Simulation summary

DFT (r2SCAN) run on RuRh3 in Pm-3m, neutral point defect V_Ru, 32-atom cell, Rh-rich (remark: doubtful) finished: formation energy = 1.23 eV
MACE-MPA-0 (machine-learned potential) run on Al2B5N7 in Cm, neutral point defect V_N (site 4 of 4), 42-atom cell, from the pure elements (remark: doubtful: it includes the strain energy of another functional's geometry) finished: formation energy = 6.46 eV
DFT-PBEsol run on Ti3Cu in Pm-3n, neutral Ti-on-Cu antisite, 32-atom cell, Ti-rich finished: formation energy = 0.86 eV
r2SCAN+D4 run on Cu2GaAlTe4 in I-42m, neutral point defect V_Te, 32-atom cell, from the pure elements (remark: doubtful) finished: formation energy = 3.05 eV
MACE-MPA-0 (machine-learned potential) run on C14 YbOs2, neutral point defect V_Os (6-fold site), 36-atom cell, Yb-rich finished: formation energy = 1.74 eV
DFT (r2SCAN) run on Ag5Al7 in Pm, neutral point defect V_Ag (site 2 of 5), 24-atom cell, Al-rich finished: formation energy = 0.61 eV
r2SCAN+D3(BJ)-ATM run on K2NaLiTe2 in P-4m2, neutral point defect Na_Li, 48-atom cell, from the pure elements finished: formation energy = 0.09 eV
vdW-DF-cx run on Ca2TaIr4Si3 in P-4m2, neutral point defect V_Si (4-fold site), 30-atom cell, from the pure elements (remark: doubtful: it includes the strain energy of another functional's geometry) finished: formation energy = 3.25 eV
optB86b-vdW run on cubic Laves phase ytterbium dialuminide, neutral point defect V_Al, 24-atom cell, Yb-rich (remark: doubtful: it includes the strain energy of another functional's geometry) finished: formation energy = 0.94 eV
MS0 run on MgAu2Bi in P4/mmm, neutral Bi vacancy, 32-atom cell, from the pure elements (remark: doubtful: it includes the strain energy of another functional's geometry) finished: formation energy = 0.54 eV
hybrid DFT (HSE06) run on Ti6ZnBi in Pm-3, neutral point defect Bi_Zn, 32-atom cell, from the pure elements (remark: doubtful: it includes the strain energy of another functional's geometry) finished: formation energy = -0.38 eV
AM05 run on HfTa2Nb3N6 in P-6m2, neutral point defect C_i, 48-atom cell, from the pure elements (remark: doubtful: it includes the strain energy of another functional's geometry) finished: formation energy = 4.88 eV
hybrid DFT (HSE06) run on La2Au3AgSi4 in P-4m2, neutral Ag-on-Au antisite (5-fold site), 30-atom cell, from the pure elements (remark: doubtful: it includes the strain energy of another functional's geometry) finished: formation energy = 0.98 eV
PET-OMat-S (machine-learned potential) run on YMnCo4 in F-43m, neutral Y-on-Mn antisite, 24-atom cell, from the pure elements finished: formation energy = -0.49 eV
DFT (r2SCAN) run on Fe5Co6Ga in Immm, neutral point defect V_Fe (site 1 of 3), 24-atom cell, from the pure elements finished: formation energy = 3.22 eV
DFT (LDA) run on InAl6Sb7 in R3m, neutral Sb vacancy (site 1 of 7), 42-atom cell, from the pure elements (remark: doubtful: it includes the strain energy of another functional's geometry) finished: formation energy = 3.90 eV